{"compound": "am-SiO2 with a surface concentration of 4.1 Si-CH3 moieties per nm²", "system": "N atom (in a molecule with no bond to the surface; bonded to N and C) of intact adsorbed benzotriazole, coverage 0.69 per nm²", "method": "r²SCAN on r²SCAN+rVV10 geometries", "remark": "one small patch, and a learned potential made the glass", "Bader effective charge of nitrogen in the ground state [e]": -0.58, "q_Bader(N) with the core hole (hole charge included) [e]": -0.70, "change in adsorbate Bader electron population from the ground state to the core-hole state (overestimates electron transfer)": 0.08}
{"compound": "a-InGaZnO4 model prepared by cooling at 3 K/ps", "system": "O atom (neighbours Ga at 1.86 Å (which has 4 O), In at 2.06 Å (5 O), In at 2.20 Å (5 O)), defect-free, quenched sample 2, rearranged to a lower form, 1 eV broadening, energy scale calibrated to ZnO's measured peak", "method": "LAK with a full core hole on r²SCAN geometries", "remark": "such values missed their lab check; a learned potential made the glass", "leading-edge position of the O K-edge XAS at σ_abs = 0.25 Mb [eV]": 531.74, "spectral centroid Ec of the oxygen K-edge absorption in the range 528 to 548 eV [eV]": 538.41, "X-ray absorption peak energy Ep (O K edge, 1st of 3 peaks) [eV]": 533.3, "energy of the 2nd of 3 peaks in the O K-edge XANES [eV]": 536.6, "O K-edge absorption peak energy (3rd of 3 peaks) [eV]": 538.9}